optB88-vdW//r2SCAN+rVV10 gives the reaction O-[C6H15Si]* + MoCl5 → O-MoCl4* + [C6H15Si]Cl at a full inhibitor layer of (tert-butyl)(dimethylamino)dimethylsilane (bound by SiMe2(tBu)(NMe2) + H* → SiC6H15* + C2H7N; 2.1 per nm²) on a-SiO₂ with a surface OH coverage of 4.1 per nm² (1.45 nm² cell) (remark: not checked against measurements; one patch of a glass that a learned potential made; the slab has a lower form) a ΔE_rxn (separated reactants → adsorbed products) of 1.05 eV and a ΔE_rxn (separated reactants → separated products) of 0.32 eV.
HSE06 on r2SCAN geometries gives an O vacancy holding one H (charge 0; as H on metal; the missing O was bonded to 3 Ga; nearest metals Ga at 1.8 Å, Ga at 1.8 Å, Ga at 2.0 Å, Ga at 3.5 Å and Zn at 3.5 Å) in amorphous phase of In-Ga-Zn-O with 1:3:2 cation stoichiometry (remark: not checked against measurements; a learned potential made the glass; it may ionize in a larger cell; this form is never the stable one in HSE06) an overall ESR hyperfine broadening from In, Ga and H nuclei (standard deviation σ) of 78.1 mT, a residual In, Ga and H hyperfine-induced ESR width without the dominant nucleus (SD of the full spectrum about its centre) of 48.2 mT and an effective fraction of the ~170-atom cell over which the spin is delocalised (participation ratio) of 0.049.